Q: What does rev-vdW-DF2 on r2SCAN+rVV10 geometries give for one He atom on free-standing monolayer h-BN with a triangular nine-atom hole (six B and three N) whose 9 rim atoms each carry one H (remark: r2SCAN+rVV10 missed its lab check on the few such cases measured; partly strain, at r2SCAN+rVV10's lattice constant)?
A: The activation energy for permeation from the physisorbed state is 0.020 eV.